First-principles data

Within HISS+SOC, the Ca2LaSbO6 (001) surface (P21/c) (4.1 Å slab) is found to have a calculated band gap of 3.58 eV.

Copper-site chromium in stannite Cu2ZnGeS4 (I-42m) (1 in every 10 substituted) was studied in r²SCAN, where its lattice constant a equals 5.288 Å, its lattice constant c equals 10.71 Å, its mean distance from the doped site to its 4 nearest neighbours equals 2.392 Å and its change in volume per atom equals 1.116 %.